First-principles data

La on Si's site near the interface of SiO2 on Si0.75Ge0.25(001) strained to Si, within a-SiO$_2$, 1.7 Å beyond interface 1, first shell of 4 O | HISS (remark: one site in one model; shallow levels aren't counted) | defect charge q stable over the whole Si$_{0.75}$Ge$_{0.25}$ bandgap: -1 e